r2SCAN gives tetragonal ScY6La (space group No. 123) a shear modulus of 22.9 GPa, a Young's modulus of 56.9 GPa, a Poisson ratio of 0.24, a density of 4.50 g/cm³, a hydrostatic bulk modulus of 36.8 GPa and a universal anisotropy index of 1.7. r2SCAN+rVV10 predicts that monoclinic C19H17BrO2 (space group No. 4) has an energy above hull of 176 meV/atom, a cohesive energy of 5.07 eV/atom and a density of 1.55 g/cm³. r2SCAN predicts that cubic Zn4IrGd (space group No. 216) has a calculated band gap of 0.77 eV. r2SCAN gives tetragonal PtPd3La2Sb4 (space group No. 115) a unscreened plasma energy of free electrons of 3.83 eV, a least unscreened plasma energy over polarisations of 2.99 eV, a lowest plasmon of 14.00 eV, a sunlight absorbed by an opaque piece of 45 %, a daylight through a 10 nm film of 28 % and a width of hyperbolic range of 0.00 eV.